| Crystal | Symmetry | Case | Functional | Remark | Result |
|---|---|---|---|---|---|
| Pb₃CaGe₂O₈ | C2 | - | DFT-PBEsol | - | mean atomic volume 15 Å^3/atom |
| Cu₂LuO₄ | I4₁/a | +2% uniaxial strain along [001] | DFT-PBEsol | - | mean atomic volume 11 Å^3/atom |
| CuCo₃W₂ | R-3m | on the lattice of Nb2Co3Cu | AM05 | - | N(E) within ~0.2 eV of EF 1.472 states/eV per atom; spin polarisation of the electronic states near the Fermi level -22.02 %; largest local spin magnetic moment μ_spin 0.537 Bohr magnetons |
| AlInO₃ | R3c | - | DFT-PBEsol | doubtful: two programs disagree under PBEsol | refractive index difference ne − no -0.065 |